Computed values

Q: What does hybrid DFT (HSE06) give for Hf$_{0.75}$Zr$_{0.25}$O$_2$:Ba (Pca2₁, 3.12% cation-site substitution, 1.56% of O sites vacant for charge balance) (zero external stress, random alloy modelled by one Hf$_{23}$Zr$_8$BaO$_{63}$ SQS) (remark: not checked against measurements)?
A: The Hill bulk modulus is 201 GPa and the Hill shear modulus is 107 GPa.

Task: estimate the r2SCAN+rVV10 result for polar orthorhombic (Pca21) HfO$_2$ with Al on 6.25% of the cation sites and F on 3.12% of the anion sites (zero external stress, random alloy modelled by one Hf$_{30}$Al$_2$O$_{62}$F$_2$ SQS) (remark: not checked against measurements).
Answer: Hill bulk modulus 208 GPa and Hill shear modulus 101 GPa

Task: estimate the r2SCAN+rVV10 result for Ge:ZrO$_2$, tetragonal P42/nmc, 6.25% cation-site substitution with 3.12% O-site vacancies that are not charge-compensated (zero external stress, random alloy modelled by one Zr$_{30}$Ge$_2$O$_{62}$ SQS) (remark: not checked against measurements).
Answer: Hill bulk modulus 177 GPa and Hill shear modulus 43 GPa

Task: estimate the r2SCAN+rVV10 result for tetragonal (P42/nmc) Hf0.5Zr0.5O2 with Ga on 6.25% of the cation sites, Sc on 6.25% of the cation sites and compensating vacancies on 3.12% of the O sites (stress-free, one quasi-random Hf14Zr14Ga2Sc2O62 cell) (remark: not checked against measurements).
Answer: Hill bulk modulus 215 GPa and Hill shear modulus 65 GPa

Task: estimate the r2SCAN+rVV10 result for ZrO$_2$:Tb (6.25 cat%) in the monoclinic P21/c phase with compensating V_O on 1.56% of sites (zero external stress, random alloy modelled by one Zr$_{30}$Tb$_2$O$_{63}$ SQS) (remark: not checked against measurements).
Answer: Hill bulk modulus 179 GPa and Hill shear modulus 86 GPa

Q: What does DFT (PBEsol) give for Hf$_{0.5}$Zr$_{0.5}$O$_2$:Zn (Pca2₁, 9.38% cation-site substitution, 4.69% of O sites vacant for charge balance) (zero external stress, random alloy modelled by one Zr$_{15}$Hf$_{14}$Zn$_3$O$_{61}$ SQS) (remark: not checked against measurements)?
A: The Hill bulk modulus is 189 GPa and the Hill shear modulus is 82 GPa.

Task: estimate the r2SCAN+rVV10 result for monoclinic P21/c ZrO$_2$ with 12.5% of the cation sites substituted by Mo and 6.25% left vacant for charge compensation (zero external stress, random alloy modelled by one Zr$_{26}$Mo$_4$O$_{64}$ SQS) (remark: not checked against measurements).
Answer: Hill bulk modulus 139 GPa and Hill shear modulus 74 GPa

Task: estimate the r2SCAN+rVV10 result for Hf$_{0.5}$Zr$_{0.5}$O$_2$:Ba (3.12 cat%) in the monoclinic P21/c phase with compensating V_O on 1.56% of sites (zero external stress, random alloy modelled by one Zr$_{16}$Hf$_{15}$BaO$_{63}$ SQS) (remark: not checked against measurements).
Answer: Hill bulk modulus 169 GPa and Hill shear modulus 94 GPa

Q: What does DFT (PBEsol) give for ZrO$_2$:Pb (Pca2₁, 9.38% cation-site substitution, 4.69% of O sites vacant for charge balance) (zero external stress, random alloy modelled by one Zr$_{29}$Pb$_3$O$_{61}$ SQS) (remark: not checked against measurements)?
A: The Hill bulk modulus is 154 GPa and the Hill shear modulus is 78 GPa.

Task: estimate the hybrid DFT (HSE06) result for polar orthorhombic (Pca21) ZrO$_2$ with Y on 6.25% of the cation sites and F on 3.12% of the anion sites (zero external stress, random alloy modelled by one Zr$_{30}$Y$_2$O$_{62}$F$_2$ SQS) (remark: not checked against measurements).
Answer: Hill bulk modulus 202 GPa and Hill shear modulus 104 GPa

Q: What does r2SCAN+rVV10 give for m-Hf$_{0.5}$Zr$_{0.5}$O$_2$ (space group P21/c) with substitutional La at 6.25% and Ti at 3.12% of cation sites plus charge-compensating vacancies at 1.56% of O sites (zero external stress, random alloy modelled by one Zr$_{15}$Hf$_{14}$La$_2$TiO$_{63}$ SQS) (remark: not checked against measurements)?
A: The Hill bulk modulus is 164 GPa and the Hill shear modulus is 88 GPa.

Q: What does DFT (r2SCAN) give for HfO$_2$:Dy (Pca2₁, 12.5% cation-site substitution, 3.12% of O sites vacant for charge balance) (zero external stress, random alloy modelled by one Hf$_{28}$Dy$_4$O$_{62}$ SQS) (remark: not checked against measurements)?
A: The Hill bulk modulus is 206 GPa and the Hill shear modulus is 93 GPa.